DFT results

At the r2SCAN+rVV10 level, N-substituted o-Hf0.5Zr0.5O2 (Pca2₁, polar) with N on 3.12% of anion sites and compensating vacancies on 1.56% of O sites (in-plane cell vectors of the polar phase's (111) plane scaled by 0% biaxial strain, own orientation of lowest energy, one special quasi-random Hf16Zr16O61N2 cell) shows an effective coordination number around N of 3.8 and a mean bond length around N of 2.131 Å.